DFT results

| Compound | Space group | Functional | Mean Sr Bader volume [Å³] | Mean Co Bader volume [Å³] | Mean Ru Bader volume [Å³] | Mean O Bader volume [Å³] |
|---|---|---|---|---|---|---|
| Sr6Co2RuO12 | C2/m, monoclinic | r2SCAN+U | 16.1 | 7.1 | 9.3 | 13.2 |